DFT results

formula; symmetry; case; theory; remark; isotropic ²⁹Si hyperfine parameter A_iso [MHz]; ²⁹Si anisotropic hyperfine parameter b (with A∥ = a + 2b) [MHz]
4H-SiC; P63mc; Cl on C's site next to Si on C's site, 4H polytype, charge +2, spin 1/2, on the hexagonal site of C and the quasi-cubic site of C, about Cs symmetry, nucleus: Si with 4 Si at 2.13 to 2.17 Å, part of the defect, 3.41 Å from the atom with the most spin; r2SCAN on HSE06 geometries; the isotropic part lacks core polarization; 1.18; -0.15
diamond cubic Si; Fd-3m; Ga on Si's site next to Se on Si's site, charge 0, spin 1/2, about C3v symmetry, nucleus: Si with 4 Si at 2.35 to 2.36 Å, 3.72 Å from the atom with the most spin, mean of 6 alike; DD-PBE0 on HSE06 geometries; "probably depends on the cell's size; the isotropic part lacks core polarization"; -14.9; -0.73